First-principles data

Ba3MoO6 (C2/m), (010) surface, 6.0 Å film by HISS -> computed band gap Eg 4.14 eV
rhombohedral Ru2OsFeK4O12 (R3m) by PBEsol+DMFT -> largest screened d-shell local moment in the paramagnetic phase 4.560 μB, largest equal-time local magnetic moment of any d shell 4.606 μB
hexagonal Sc5As3 (P63/mcm) by PBEsol -> density of states within about 0.4 eV of the Fermi energy 0.748 states/eV per atom
BaBiBS4 (P-1), Zn substituting for B, 1 in 6 by r2SCAN+rVV10 -> substitution energy E_sub 1.83 eV
monoclinic AlB2N3 (Pm), neutral nitrogen interstitial, calculated in a cell of 48 atoms by PBEsol -> total spin magnetic moment of the cell 1 μB, max. atomic spin moment ms 0.362 μB
cubic Zn2Pu (Fd-3m), tungsten on the plutonium site, 1 of 8 replaced by r²SCAN -> substitution energy E_sub 2.50 eV
orthorhombic BaNb2O6 (barium metaniobate) (Pbam), germanium on the oxygen site (site 3 of 3), Ge doping level: 8.33% by TPSSh (remark: doubtful) -> total spin magnetic moment of the cell 0.333 μB, max. atomic spin moment ms 0.131 μB
triclinic Pt3La3Ge (P-1), zinc on the germanium site, 1 of 4 replaced by optB88-vdW (remark: doubtful: it includes the strain energy of another functional's geometry) -> substitution energy E_sub 0.26 eV
Y4Sc2O9 (C2/m), neutral O vacancy (next to 3 Sc and 1 Y), 30-atom cell, from the pure elements by N12 (remark: doubtful: it includes the strain energy of another functional's geometry) -> formation energy 6.16 eV
monoclinic Cd6S2Se3Te (Pm), neutral sulfur on the selenium site (site 3 of 3), calculated in a cell of 24 atoms by r²SCAN -> average outward breathing displacement of the defect's nearest neighbours -0.077 Å, maximum host-atom displacement Δr_max 0.097 Å
orthorhombic In3Hf5 (Cmmm), neutral boron interstitial, calculated in a cell of 32 atoms by r²SCAN -> density of states within about 0.4 eV of the Fermi energy 0.709 states/eV per atom
IrGe (Pnma), (110) surface, 6.0 Å film by PET-MAD-S 1.6 (machine-learned potential) -> surface formation energy 1.71 J/m2
WTi2O6 (C222), Sc substituting for W, 1 in 4 by r²SCAN -> density of states within about 0.4 eV of the Fermi energy 0.182 states/eV per atom, spin polarization around the Fermi energy 47.48 %, total spin magnetic moment of the cell 4.999 μB, max. atomic spin moment ms 0.540 μB
InAl2Sb3 (Imm2) by PET-OMat-S (machine-learned potential) -> V/N 32.2 Å³/atom
Sn3S3Se2Te (Cm) by rVV10 -> density of states within about 0.2 eV of the Fermi energy 0.145 states/eV per atom
CuAg5, thin (010)-oriented layer, ~8 Å slab cut parallel to {11-20} of the hexagonal parent structure, with Au occupying the outermost Ag sites by r²SCAN -> WF 4.88 eV